{"formula": "MgZn7Se8", "sg": "F-43m", "case": "Pd interstitial, alloy with ordered site occupancies", "xc": "DD-RSH-CAM", "shortest Pd–Zn bond length, q = +2 [Å]": 2.73, "shortest Pd–Zn bond length, q = +1 [Å]": 2.66, "shortest Pd–Zn bond length, q = 0 [Å]": 2.49}